Simulation summary

Formula & Case & Functional & Smallest Se–H separation [Å] & Distance between the selenium and nitrogen atoms [Å] \\
\hline
gaseous SeH(NEt2)⁻ & doublet, in loosely held pieces, anion of: (diethylamido)hydridoselenium & ωB97X-D3(BJ) & 1.472 & 4.325 \\